InGaZnO4 in a low-density amorphous state at 5.24 g/cm³, Ga atom (bonded to 4 O at 1.84 to 1.86 Å), undefected host, quenched structure no. 6
functional: HSE06 on r²SCAN geometries
remark: such values missed their lab check; a learned potential made the glass
⁷¹Ga quadrupole coupling C_Q (eQV_zz/h): 11.0 MHz